tetragonal Sr₂CoMoO₆, substitutional La on the Sr site, 1 out of 6 / OFR2 (remark: not the ground state; doubtful: it includes the strain energy of another functional's geometry) / substitution energy E_sub: -1.74 eV
Ba2In (space group Pnma), (100) surface, 11.7 Å film / vdW-DF-cx (remark: doubtful: it includes the strain energy of another functional's geometry) / surface energy γ: 0.71 J/m^2
Cu2GeS3 (space group Imm2), Si substituting for Cu, 10% Si / TM / density of electronic states g(E) within roughly 0.4 eV on either side of the Fermi level: 0.173 states/eV per atom
IrRhAl₂ (space group Fm3̄m), (110) facet, 8.4 Å thin film / r2SCAN+SOC / WF: 5.01 eV